monoclinic Al2B5 (C2/m, No. 12), spin-orbit: if heavy; isotropic Eliashberg theory in r²SCAN; isotropic Eliashberg Tc (r2SCAN, SOC-corrected where applicable) 1.0 K
La2O3 (R-3c), temperature: 300; Boltzmann equation in PET-MAD, on a structure that the potential relaxed and DFT didn't; average lattice thermal conductivity at 300 K from the Boltzmann transport equation with a machine-learned potential 6.15 W m⁻¹ K⁻¹; MLIP-BTE lattice thermal conductivity κL in the best-conducting direction at 300 K 6.77 W m⁻¹ K⁻¹; lowest directional lattice thermal conductivity at 300 K from the Boltzmann transport equation with a machine-learning interatomic potential 4.91 W m⁻¹ K⁻¹; lattice thermal conductivity anisotropy ratio κ_max/κ_min at 300 K (BTE, machine-learned potential) 1.38; isotopically pure mean κL at 300 K (MLIP, BTE) 6.15 W m⁻¹ K⁻¹; phonon ⟨Γ/ω⟩ at 300 K (MLIP, BTE) 3.13 %
orthorhombic O3Ti2 (Immm, No. 71); DFT-r2SCAN; enthalpy of formation -3.2 eV per atom; vs experiment: O3Ti2 (α, R-3c): formation enthalpy = -1520 kJ/mol, or -3.15 eV/atom (298 K)
tetragonal Ac2Hf2O5S2 (I4/mmm, No. 139); DFT-r2SCAN; shear modulus μ 56 GPa; Young's modulus E 145 GPa
tetragonal BPd2PtTb (P4mm, No. 99); DFT-r2SCAN; shear modulus μ 50 GPa; Young's modulus E 135 GPa
HgZnGeS4 (I-4), (121) surface; r²SCAN+rVV10; surface formation energy 0.5 J/m²
Cs2CuVO4 (C2/m); r²SCAN+U; shear modulus μ 7 GPa; Young's modulus E 19 GPa
Rh2O3(II)-type Fe2O3, gap: HSE06, wavelength: 193, thickness: 500; an independent-particle absorption spectrum (r²SCAN+U, shifted to HSE06's gap); calculated absorption onset offset E_onset − Eg 0.11 eV; refractive index at 193 nm 1.95; birefringence at 193 nm 0.146; vs experiment: Fe2O3 (R-3c): refractive index = 3.01 (at 589 nm, 298 K); Fe2O3 (hematite, R-3c): size of the birefringence = 0.28 (at 589 nm, approximate)
orthorhombic Al2As4MgSi(2 1 0) surface (Pmn2_1, No. 31); DFT-r2SCAN; surface formation energy 0.7 J/m²
cubic AlTb (Pm-3m, No. 221); DFT-r2SCAN; cell volume per atom 23 Å^3/atom
orthorhombic Si4TaW (F222, No. 22); r²SCANh; ρ 9.46 g/cm³; energy relative to the most stable decomposition products 116 meV/atom
tetragonal N2ScTi (I4_1/amd, No. 141); DFT-PBEsol; net magnetization 0.0 μ_B/atom
hexagonal I2Zr (P6_3/mmc, No. 194), carriers: holes; a model fitted to full electron-phonon transport (PBEsol, on bands fitted to HSE06's, with spin-orbit coupling); highest direction-averaged hole power factor (PF), modeled by a fit to full matrix elements 140 μW/(cm K²)
cubic AgRhY2 (Fm-3m, No. 225); DFT-PBEsol; B0 98 GPa
cubic FeInRuTa (F-43m, No. 216); DFT-r2SCAN; calculated bandgap 0.0 eV
rhombohedral Bi2Te3, temperature: 600, bands: hse06, carriers: holes, doping: 19; strained cells' levels (r²SCAN, without spin-orbit coupling); deformation potential constant for holes 4.2 eV